First-principles data

At the r2SCAN level, TiO2(001) surface (space group Pnma) (4.5-Å-thick slab) shows an electron affinity (EA) of 4.10 eV. Measurements on TiO2 (rutile, P42/mnm) find an electron affinity of 3.9 eV (approximate).

According to PBE, ordered Mg0.75Zn0.25O(100) surface (space group I4/mmm) (6.4-Å-thick slab) has an electron affinity (EA) of 2.59 eV.

At the PBE level, a (110) slab of SiS2 (thickness t ≈ 10 Å) shows an electron affinity (EA) of 4.32 eV.

At the HSE06@PBE level, an atomically thin sheet of SbPO4 (space group P21/m) (1L nanosheet) shows an electron affinity (EA) of 1.70 eV.

At the r2SCAN level, the (11-20) surface of 2H-SiC (space group P63mc) (4.6 Å film, hydrogen-capped) shows an electron affinity (EA) of 1.58 eV.

At the HSE06 level, the (100) surface of InAlO3 (space group C2/m) (12.8 Å film) shows an electron affinity (EA) of 3.81 eV.

According to PBE0@PBE, Li2NbBiO6(11-20) surface (space group R-3) (10.5-Å-thick slab) has an electron affinity (EA) of 5.95 eV.

According to PBE, Ga2AlNP2(010) surface (space group Cm) (5.5-Å-thick slab) has an electron affinity (EA) of 4.60 eV.

According to HSE03, BaCeO2F2(11-20) surface (space group R3m) (4.1-Å-thick slab) has an electron affinity (EA) of 2.31 eV.

According to r2SCAN, 15R-ZnS(11-20) surface (3.8-Å-thick slab) has an electron affinity (EA) of 2.90 eV. In the lab, ZnS (zincblende, F-43m) shows an electron affinity of 3.9 eV.

At the LDA level, an atomically thin sheet of In5GaSe6 (space group Cm) (2-layer-thick film) (remark: doubtful) shows an electron affinity (EA) of 4.61 eV.

At the HSE06@PBE level, the (0001) surface of InGaO3 (space group R-3) (9.4 Å film) shows an electron affinity (EA) of 4.18 eV.

At the PBE level, zinc-blende Si0.5Sn0.5(110) surface (hydrogen-terminated film, 10.7 Å thick) shows an electron affinity (EA) of 3.61 eV.

At the PBEsol level, ordered Sn0.5Ge0.25Si0.25(11-20) surface (space group R3m) (hydrogen-terminated film, 4.3 Å thick) shows an electron affinity (EA) of 3.20 eV.

According to LDA, an atomically thin sheet of bulk Janus 3R-MoSSe (3-layer-thick film) (remark: doubtful) has an electron affinity (EA) of 3.88 eV.

According to HSE06, an atomically thin sheet of Pt3SeS5 (remark: doubtful) has an electron affinity (EA) of 4.40 eV.